DFT results

Within DFT-r2SCAN, an ordered alloy with Ga substituting for 1 of 16 Si atoms in elemental silicon (Si) [Fd-3m, No. 227] (charge-neutral Si<sub>15</sub>Ga cell with F-43m symmetry, under [111] uniaxial tensile stress, remaining stresses zero) is found to have a length of the most stretched Si–Si bond at 12.5% tensile strain of 2.609 Å, a length of the most stretched Si–Si bond at 15% tensile strain of 2.683 Å, a length of the most stretched Si–Si bond at 17.5% tensile strain of 2.769 Å, a length of the most stretched Si–Si bond at 20% tensile strain of 2.870 Å and a length of the most stretched Si–Si bond at 22.5% tensile strain of 2.985 Å.